Computed values

N_i in bcc Mo at the asymmetric Σ75 GB (3 -4 0)/(2 -11 10), 52.2°, MLIP stability rank 47/147 (rank 1 most stable), solute coverage 0.67 atoms/nm² by r2SCAN -> minimum N-Mo distance 2.04 Å, net Bader charge of the N solute atom -1.45 e, Voronoi volume of the N solute 11.5 Å3